Calculations on Al2InP3 (space group I-4m2) with GGA-PBE yield a computed widest gap near the Fermi level of 1.528 eV and a computed gap between filled and empty levels of 1.528 eV.
With LDA, we obtain for the (001) surface of alpha-cristobalite silicon(IV) oxide (t_film = 8.7 Å) a surface energy of 2.35 J/m². When SiO2 (phase not stated) is measured, the mean surface energy is 0.2577 J/m² (powder, filler surface in air, sum of dispersion and polar components, gravimetric wetting measurement).
Calculations on the (010) surface of baddeleyite-type hafnium(IV) oxide (t_film = 7.7 Å) with GGA-PBEsol (remark: doubtful: the cell's symmetry or starting geometry may have kept it from a lower structure) yield an ionization energy of 3.72 eV.
Calculations on the (0001) surface of HfNi3 (space group P63/mmc) (t_film = 6.4 Å) with GGA-PBE yield a surface energy of 2.02 J/m².